Calculated properties

Calculations on MoO2Cl2 adsorbed on a full inhibitor layer of butanoic acid (bound by nPrCOOH → C4H7O* + O* + ½ H2; 3.9 per nm²), less one molecule per cell, on bare Mo(110) (1.54 nm² cell) with r2SCAN+rVV10 yield a shortest Mo–Mo distance between the molecule and the surface of 2.68 Å.